Calculated properties

Compound; Symmetry; System; Method; Remark; Result
amorphous phase of InGaZnO4 (3 K/ps quench); -; "Zn atom (bonded to 4 O; 3.02 Å from the defect) at interstitial H (charge -1; as H on metal; nearest metals Ga at 1.6 Å, Zn at 2.0 Å, Ga at 2.7 Å, Ga at 2.8 Å and Zn at 3.0 Å)"; DFT-r2SCAN; "such values missed their lab check; a learned potential made the glass; usually not the lowest form at this charge"; "⁶⁷Zn quadrupolar coupling constant C_Q -24.7 MHz; η (EFG) 0.80"
non-crystalline SiO2 with 4.1 surface OH groups per square nanometer; -; "reaction O-H* + MoO2Cl2 → O-MoO2Cl* + HCl at a full inhibitor layer of butyl(dimethylamino)dimethylsilane (bound by SiMe2(nBu)(NMe2) + H* → SiC6H15* + C2H7N; 2.1 per nm²), less one molecule per cell,, slab cell with a surface area of 1.45 nm²"; HSE06-D3(BJ)//r2SCAN+rVV10; "not checked against measurements; one patch of a glass that a learned potential made; the slab has a lower form"; "transition-state energy relative to the separated reactants 0.01 eV; ΔE‡ (from the adsorbed state) 0.80 eV; reaction energy to the adsorbed products, relative to the separated reactants -0.55 eV; reaction energy between isolated reactants and isolated products -0.15 eV"
reaction Mo(CH2CHCH2)Cp(CO)2* → Mo(CH2CHCH2)Cp(CO)* + CO* on Mo(110) precovered with 2.9 CH2CHCH2 per nm²; -; lateral cell area: 1.75 nm²; harmonic transition-state theory on r2SCAN+rVV10//rev-vdW-DF2; "the same calculation in rev-vdW-DF2 missed its lab check on clean surfaces' barriers; the layer rearranges into a higher form than its reference, and a lower one may exist; an adsorbed state may be short-lived; the search may have missed a lower arrangement of the layer; only an estimate, as no saddle converged; may be too fast, as any rise to the separated fragments isn't counted"; "log10 of the rate constant of the forward reaction in s⁻¹ at 200 °C 7.9; log10 of the rate constant of the forward reaction in s⁻¹ at 300 °C 8.8; log10 of the rate constant of the forward reaction in s⁻¹ at 400 °C 9.4"
single adsorbed Ir atom on Ir(111) surface-alloyed with Ag to 25% of the top layer; -; -; RPBE; "not checked against measurements; the added element's arrangement is assumed"; "minimum activation energy for surface diffusion by hopping 1.683 eV; surface exchange barrier 0.942 eV"
Ba-doped SrTiO3 perovskite (1 Ba replacing Sr per 4 f.u.); -; (001) film at +1% biaxial strain, space group Pmm2; HSE06 on r2SCAN+rVV10 geometries; "not checked against measurements; for one orientation of the dopants"; calculated band gap Eg 3.56 eV
ferroelectric orthorhombic hafnium dioxide; -; F–vacancy defect pair (F_O–V_O), in the lowest-energy configuration along its migration path; DFT-HSE06; "the pair may not be bound; a rival form or path lies close; not checked against measurements"; "trace of the relaxation volume tensor for q = +3, EF at the VBM 2.5 Å³; relaxation volume ΔV_rel of the +3 charge state, Fermi energy at the conduction band edge 6.7 Å³"
TiN(100) (clean surface); -; "C atom (bonded to 2 H, N and C; one of 2 alike) of intact adsorbed trimethyl(pyrrolidino)silane, adsorbate coverage of 0.86 per nm²"; RPBE ΔSCF on r2SCAN+rVV10 geometries; "not checked against measurements; the hole is probably overscreened in this small cell"; core-level C 1s binding-energy shift (relative to C bonded to 2 H, N and C in gaseous SiMe3(NC4H8), after adding the adsorbate-free surface's work function) -1.30 eV
Σ11 (441)/(-2-25)[1-10] asymmetric tilt grain boundary in diamond-cubic Si; -; -; DFT-r2SCAN; "not checked against measurements; may not be converged"; work of separation, W_sep 2.66 J/m2
hcp Ru; P63/mmc; Ga on Ru's site next to a vacancy of Ru, in the lowest form on its migration path; DFT-PBEsol; "a rival form or path lies close; this method missed its lab check"; relaxation volume -3.1 Å³
an adlayer of acac on Sc/Si-terminated ScSi(010) (axes c < a < b); -; 1.6 nm² cell, acac: acetylacetonate; rev-vdW-DF2; lies above a mixture of thinner and denser layers in rev-vdW-DF2; "work function at a coverage of 1.3 per nm² 2.75 eV; layer-averaged Bader charge of the adsorbates at a surface density of 1.3 nm⁻² -0.86 e; work function at a coverage of 1.9 per nm² 2.69 eV; layer-averaged Bader charge of the adsorbates at a surface density of 1.9 nm⁻² -0.83 e"
O vacancy in the near-interface region of amorphous HfO2 on a single WSe2 layer; -; 2.0 Å into the amorphous HfO2 from interface 1, total charge +2, reaction: H in the O vacancy + H on a nearby anion → the vacancy + H2; HSE06+D3(BJ) + transition-state theory with a kT/h prefactor; "one path at one site in one model; an end point may not be fully relaxed; the reactants have a lower arrangement; not checked against measurements"; "log10 of the zero-point-energy-corrected forward reaction frequency in Hz (s⁻¹) at 125 °C 1.8; log10 of the zero-point-energy-corrected forward reaction frequency in Hz (s⁻¹) at 400 °C 6.6"
reaction Ti(CH3CH(CH2)O)(CH3CH(CH3)O)* → Ti(CH3CH(CH3)O)* + CH3CH(CH2)O* on Si/Ti-terminated C54-TiSi2(131) (axes a < b < c); -; -; rev-vdW-DF2; the barrier may be too low, as DFT didn't follow the whole path; "Ti-O bond length in the transition state (breaking bond) 3.86 Å; transition-state imaginary-mode wavenumber with immobile slab atoms, sign dropped 96 cm^-1; net Bader charge of the adsorbate at the transition state -0.77 e; zero-point energy correction to the forward activation energy -0.02 eV"
Al-substituted anatase TiO2 with 2 Al on the Ti sublattice and 1 vacancy on the O sublattice per 16 f.u.; -; lowest-energy config. found, stress = 0, SG P2/m, ideal anatase axes, a ≤ b; PBEsol on r2SCAN+rVV10 geometries; "not checked against measurements; its symmetry isn't settled"; "average Born effective charge of O along the a axis -3.06 e; average Born effective charge of O along the b axis -2.90 e; mean Born effective charge Z*cc of O -2.71 e"
a free-standing (010) film of 6 cation layers cut from polar orthorhombic (Pca21) Hf0.5Zr0.5O2; -; polar axis c, Hf and Zr in alternate planes, with 2 × (O added as a peroxide) on each face per 27 Å² cell; one-shot HSE06 on r2SCAN+rVV10 orbitals and geometries; "this method missed its lab check; the k-mesh can miss a band edge"; depth of the bulk valence band maximum below the average of the two surface vacuum levels 10.16 eV
gaseous P(SiH3)2; -; name: bis(silyl)phosphorus; ωB97M-V//ωB97X-D3(BJ); -; "energy change on relaxation and rearrangement of the cation after vertical ionization -1.71 eV; ΔE for anion relaxation from the neutral equilibrium structure -0.24 eV"
NiSi2 (nickel disilicide); Fm-3m, #225; B–vacancy defect pair (B_Si–V_Si), in the lowest-energy configuration along its migration path; RPBE; not checked against measurements; "minimum principal component of the elastic dipole tensor (positive = expansive) -17.7 eV; intermediate eigenvalue of the elastic dipole tensor (positive for lattice expansion) -17.5 eV; largest principal value of the elastic dipole tensor (positive for lattice expansion) -16.9 eV"